Formula & Space group & System & Method & Remark & Formation energy from the elements [eV per atom] \\
\hline
tetragonal Ag$_{8}$V & I4/mmm, #139 & spins ferromagnetic & r2SCAN & doubtful: it includes the strain energy of another functional's geometry & 0.13 \\
rhombohedral RuTi$_{4}$ & R-3m, #166 & - & BEEF-vdW & - & -0.32 \\
orthorhombic WBa$_{3}$N$_{3}$ & Cmcm, #63 & - & r2SCAN & - & -0.92 \\
orthorhombic Al$_{2}$B$_{3}$As$_{3}$Sb$_{2}$ & Imm2, #44 & - & SG4 & doubtful: it includes the strain energy of another functional's geometry & 0.24 \\
trigonal Sn$_{2}$CaBa$_{3}$O$_{9}$ & P-3m1, #164 & - & MACE-MPA-0 (machine-learned potential) & - & -2.29 \\
cubic CuFe$_{7}$ & Fm-3m, #225 & - & HSE06 & - & 0.06 \\
orthorhombic NiPt$_{2}$Mn$_{3}$Fe$_{2}$ & Pmm2, #25 & - & r2SCAN & - & -0.22 \\
CS2 & P42/mnm & - & RPA@r²SCAN & - & 0.20 \\
monoclinic C$_{6}$H$_{9}$N$_{3}$Se$_{2}$ & P2$_{1}$, #4 & - & HSE06+D3(BJ) & doubtful: it includes the strain energy of another functional's geometry & -0.04 \\
tetragonal Co$_{3}$CrLa$_{2}$P$_{4}$ & P-4m2, #115 & - & PBEsol & - & -0.99 \\
tetragonal CoV$_{5}$Si$_{2}$ & P-4m2, #115 & - & PBEsol & - & -0.55 \\
tetragonal VNbN & P4/nmm, #129 & - & PBEsol & - & -0.99 \\
tetragonal SnNiRe & P-42m, #111 & - & r2SCAN & - & 0.51 \\
trigonal Ga$_{8}$N$_{4}$As$_{3}$Sb & P3m1, #156 & - & PBEsol & - & -0.05 \\
NbMo2Se4Te2 & P3m1 & - & rev-vdW-DF2 & - & -0.58 \\
orthorhombic Ga$_{6}$Ti$_{5}$ & Cmmm, #65 & - & r2SCAN & - & -0.47 \\